1. Ti3N2O [C2/m], fixed Ti3C2O cell: r2SCAN average nearest-neighbour interatomic distance 2.107 Å, average distance from the N site to its 6 nearest neighbors 2.113 Å
2. LaPtAu2 [C2/c], +2.4% [100] uniaxial strain, lateral dimensions fixed: r2SCAN average nearest-neighbour interatomic distance 2.831 Å, shortest Pt–neighbor distance in the first coordination shell 2.763 Å, d_max from Pt to its first coordination shell 3.190 Å
3. Nb3MnSi2Sn2 [P-6m2], fixed Nb3TiSi2Sn2 cell: r2SCAN average nearest-neighbour interatomic distance 2.570 Å, average distance from the Mn site to its 3 nearest neighbors 2.374 Å
4. Hf8V [I4/mmm], fixed Nb8V cell: PBEsol average nearest-neighbour interatomic distance 2.752 Å, mean radius of the first coordination shell around the hafnium site 2.926 Å
5. Mo3Pt3Co2 [Pmm2], [001], [100] shear strain component = +1.5%: PBEsol average nearest-neighbour interatomic distance 2.597 Å, shortest Mo–neighbor distance in the first coordination shell 2.494 Å, d_max from Mo to its first coordination shell 2.886 Å
6. Hf5Mn4Co [P4/mmm], fixed Hf5Ru4Co cell: PBEsol average nearest-neighbour interatomic distance 2.752 Å, mean radius of the first coordination shell around the manganese site 2.879 Å
7. Pt2Ni3Pb4 [P3m1], -2.25% biaxial strain in the (0001) plane, other dimensions held: r2SCAN average nearest-neighbour interatomic distance 2.616 Å, shortest Pb–neighbor distance in the first coordination shell 2.452 Å, d_max from Pb to its first coordination shell 2.893 Å
8. Sn2CdO3 [P21/m], on the lattice of Sn2ZnO3: r2SCAN+rVV10 average nearest-neighbour interatomic distance 2.123 Å, average distance from the Cd site to its 4 nearest neighbors 2.262 Å
9. Ba2Au3In4Ga [P-4m2], -1.5% biaxial strain in (100), no Poisson relaxation: r2SCAN average nearest-neighbour interatomic distance 2.909 Å, shortest In–neighbor distance in the first coordination shell 2.707 Å, d_max from In to its first coordination shell 2.803 Å
10. B2 CuZr, +4.5% [111] uniaxial strain, lateral dimensions fixed: PBEsol average nearest-neighbour interatomic distance 2.809 Å, shortest Cu–neighbor distance in the first coordination shell 2.809 Å, d_max from Cu to its first coordination shell 2.920 Å
11. In3Al3P2Sb3As [P1], fixed In3Ga3P2Sb3As cell: r2SCAN average nearest-neighbour interatomic distance 2.540 Å, average distance from the Al site to its 4 nearest neighbors 2.553 Å
12. β-UCdO4, +2.4% [001] uniaxial strain, lateral dimensions fixed: r2SCAN average nearest-neighbour interatomic distance 2.080 Å, shortest U–neighbor distance in the first coordination shell 1.936 Å, d_max from U to its first coordination shell 2.206 Å
13. CsCl-type TaMo, fixed MoW cell: PBEsol average nearest-neighbour interatomic distance 2.720 Å, average distance from the Ta site to its 8 nearest neighbors 2.720 Å
14. Ti3W3Al2C4 [P3m1], +1.6% uniaxial strain along [0001], other dimensions held: r2SCAN average nearest-neighbour interatomic distance 2.239 Å, shortest W–neighbor distance in the first coordination shell 2.113 Å, d_max from W to its first coordination shell 2.133 Å
15. Ru2CuAl6 [C2/c], -1.5% [010] uniaxial strain, lateral dimensions fixed: r2SCAN average nearest-neighbour interatomic distance 2.496 Å, shortest Ru–neighbor distance in the first coordination shell 2.491 Å, d_max from Ru to its first coordination shell 2.516 Å
16. Ba2Sr2LiZn [Amm2], fixed Ba2Ca2LiZn cell: r2SCAN average nearest-neighbour interatomic distance 3.298 Å, average distance from the Sr site to its 6 nearest neighbors 3.375 Å
17. Ge3Bi2Te6 [R-3m], [1-100], [0001] shear strain component = +5.4%: r2SCAN+rVV10 average nearest-neighbour interatomic distance 2.990 Å, shortest Te–neighbor distance in the first coordination shell 2.956 Å, d_max from Te to its first coordination shell 3.266 Å
18. C2N4O4Se3 [C2/c], fixed C2N4O4S3 cell: r2SCAN+D3(BJ) average nearest-neighbour interatomic distance 1.442 Å, average distance from the Se site to its 2 nearest neighbors 1.778 Å
19. Ti2Ru2In [P4/mbm], fixed Ti2Ni2In cell: r2SCAN average nearest-neighbour interatomic distance 2.534 Å, average distance from the Ru site to its 11 nearest neighbors 2.690 Å
20. CsNaZnS2 [C2/c], +3% [100] uniaxial strain, lateral dimensions fixed: HSE06 average nearest-neighbour interatomic distance 2.697 Å, shortest S–neighbor distance in the first coordination shell 2.387 Å, d_max from S to its first coordination shell 2.427 Å
21. TiZr3S4Se4 [P3m1], +1% [1-100] uniaxial strain, lateral dimensions fixed: HSE06+D3 average nearest-neighbour interatomic distance 2.530 Å, shortest S–neighbor distance in the first coordination shell 2.453 Å, d_max from S to its first coordination shell 2.549 Å
22. Dy3Li3Si2Ge [P-62m], fixed Dy3Ag3Si2Ge cell: PBEsol average nearest-neighbour interatomic distance 2.775 Å, average distance from the Li site to its 12 nearest neighbors 3.010 Å
23. SrCuSe2 [Cmcm], +2.4% biaxial strain in (001), no Poisson relaxation: r2SCAN average nearest-neighbour interatomic distance 2.597 Å, shortest Cu–neighbor distance in the first coordination shell 2.370 Å, d_max from Cu to its first coordination shell 2.440 Å
24. Sc4O [Cmce], [001], [010] shear strain component = +3.6%: r2SCAN average nearest-neighbour interatomic distance 2.233 Å, shortest Sc–neighbor distance in the first coordination shell 2.213 Å, d_max from Sc to its first coordination shell 2.268 Å
25. K2AcBiS4 [P2/m], fixed K2AcBiSe4 cell: HSE06 average nearest-neighbour interatomic distance 3.069 Å, average distance from the S site to its 6 nearest neighbors 3.215 Å
26. PdO2F2 [P-1], +2.4% biaxial strain in the (100) plane, other dimensions held: r2SCAN+D3(BJ) average nearest-neighbour interatomic distance 1.716 Å, shortest O–neighbor distance in the first coordination shell 1.290 Å, d_max from O to its first coordination shell 1.290 Å
27. InGa3P2Sb2 [Cmm2], +3% [100] uniaxial strain, lateral dimensions fixed: r2SCAN average nearest-neighbour interatomic distance 2.516 Å, shortest Sb–neighbor distance in the first coordination shell 2.627 Å, d_max from Sb to its first coordination shell 2.767 Å
28. FeCo4Si [C2/m], fixed FeCo4Ga cell: PBEsol average nearest-neighbour interatomic distance 2.378 Å, average distance from the Si site to its 14 nearest neighbors 2.570 Å
29. RuO2 [P42/mnm], +4.5% shear strain between [100] and [001]: r2SCAN average nearest-neighbour interatomic distance 1.937 Å, shortest O–neighbor distance in the first coordination shell 1.937 Å, d_max from O to its first coordination shell 1.999 Å
30. CuGeNS [R3m]: r2SCAN (remark: doubtful: two programs disagree under PBEsol) average nearest-neighbour interatomic distance 1.822 Å, lattice constant c 19.03 Å, mean radius of the first coordination shell around the germanium site 1.640 Å
31. Ti3N4 [Pnma], fixed Zr3N4 cell: PBEsol average nearest-neighbour interatomic distance 1.960 Å, mean radius of the first coordination shell around the titanium site 2.275 Å
32. Fe6C3N2 [R-3m], fixed Al6C3N2 cell: r2SCAN average nearest-neighbour interatomic distance 1.960 Å, mean radius of the first coordination shell around the iron site 1.973 Å